monoclinic KFeAlH$_{6}$ (space group C2/m); r2SCAN+rVV10; density 2.01 g/cm3; energy above the convex hull of competing phases 20 meV atom⁻¹; energy of cohesion 2.83 eV atom⁻¹
orthorhombic LiMgGa$_{10}$O$_{16}$ (space group C222$_{1}$); GGA-PBEsol; density 5.70 g/cm3; energy above the convex hull of competing phases 27 meV atom⁻¹; DOS at the Fermi level 0.04 per eV per atom